We ran r2SCAN meta-GGA on Sn substituting for Ga (Sn_{Ga}) in beta-Ga₂O₃ in #12 (ground-state structure at each charge state q) (remark: not checked against measurements) and found that its defect relaxation volume in charge state +1 at EF = E_VBM is 6.3 Å^3, its relaxation volume in charge state +1 with the Fermi level at the conduction band minimum is 13.5 Å^3, its change in formation energy per unit tensile biaxial strain in the (001) plane for charge state +1 with the Fermi level at the valence band maximum is -97 meV/% and its formation energy strain slope, uniaxial tension ∥ [100], q = +1, EF − E_VBM = 0 is -12 meV/%.
We ran r2SCAN meta-GGA on Mn substituting for Co (Mn_{Co}) in B20 CoSi in #198 (remark: not checked against measurements) and found that its relaxation volume is 2.5 Å^3, its solute local moment is 0.8 Bohr magnetons, its defect-induced change in total magnetic moment is 2.5 Bohr magnetons, its biaxial strain coefficient of the formation energy, (001) plane, tensile strain positive is -48 meV/% and its strain derivative of the defect formation energy under uniaxial tension along [100] is -17 meV/%.